Within r²SCAN, (La, Cl)-codoped Pbcn Hf₀.₅Zr₀.₅O₂ with 6.25% of the cations replaced by La and 3.12% of the anions by Cl (cell and ions relaxed to zero stress, single Hf₁₅Zr₁₅La₂O₆₂Cl₂ SQS cell) (remark: not checked against measurements) is found to have an energy relative to the polar Pca21 phase of 7.7 meV per formula unit.